Calculated properties

Task: estimate the RPA@PBEsol//r²SCAN+rVV10 result for NH3 adsorbed on unsupported graphene (adsorbed without dissociation, 0.77/nm²).
Answer: adsorption energy (negative if bound) -0.11 eV